Computed values

r²SCAN+rVV10 gives a (001) slab of rubidium copper telluride (RbCuTe) in No. 129 an E_vac − E_VBM of 1.58 eV.